Simulation summary

crystal & symmetry & method & magnetic moment [μB per atom] \\
\hline
BCs$_2$InTe$_5$ & #7 & r2SCAN+rVV10 & 0.00 \\
orthorhombic Mo$_{7}$Tc$_{2}$Pb & Cmcm, #63 & r2SCAN+rVV10 & 0.00 \\
monoclinic OsSi$_{2}$P$_{4}$ & Cm, #8 & DFT-r2SCAN & 0.00 \\
orthorhombic TiPdSi & Pnma, #62 & DFT-r2SCAN & 0.00 \\
monoclinic lead pyroarsenate (Pb$_{2}$As$_{2}$O$_{7}$) & C2/m, #12 & DFT-r2SCAN & 0.00 \\
triclinic InCrNbO$_{7}$ & P-1, #2 & r2SCAN+rVV10 & 0.00 \\
orthorhombic K$_{2}$Pd$_{3}$Se$_{4}$ & Fmmm, #69 & DFT-r2SCAN & 0.00 \\
K2Sc3Zr6O6N6 & Cm & DFT-r2SCAN & 0.00 \\